First-principles data

According to mBEEF, ordered BaHf0.5Ti0.5RhAs2 in C222 has a V/N of 22.8 Å³/atom.
At the r²SCAN level, TaMo in Fd-3m shows a V/N of 16.6 Å³/atom.
At the HSE level, Hf2TiN in P63/mmc shows a V/N of 16.2 Å³/atom.
According to rSCAN, ZrCuSn in P-6m2 has a V/N of 18.8 Å³/atom.
At the BLYP level, rock-salt AlP in Fm-3m shows a V/N of 17.6 Å³/atom.
According to HSE12s, half-Heusler TiPtGe in F-43m (at 5 GPa) has a V/N of 16.8 Å³/atom.
At the HSE03 level, Y3GaSe2 in Immm (-2% isotropic strain within the (001) plane) shows a V/N of 23.9 Å³/atom.
At the MACE-MPA-0+D3(BJ) (machine-learned potential) level, ordered Ba2SnSe0.5S3.5 in P1 shows a V/N of 29.8 Å³/atom.
According to r²SCAN+rVV10, Hf3NbC4 in Cmmm has a V/N of 12.0 Å³/atom.
At the DFT-LDA level, BaSrSi4 in C2221 shows a V/N of 23.1 Å³/atom.
According to TM, LiRh2Ge in Immm has a V/N of 12.5 Å³/atom.
According to HSE, GaBP2 in P3m1 has a V/N of 15.8 Å³/atom.
According to MACE-MPA-0 (machine-learned potential), Rb2SiP2 in Ibam has a V/N of 29.4 Å³/atom.
According to HSE, InAl2GaBAs5 in Cm (+3% isotropic strain within the (001) plane) has a V/N of 22.5 Å³/atom.
According to HSE, Gd2BiO2 in I4/mmm (uniaxially strained by +1% along [001]) has a V/N of 21.1 Å³/atom.
At the MACE-MPA-0 (machine-learned potential) level, Al4InNAs4 in Imm2 shows a V/N of 21.5 Å³/atom.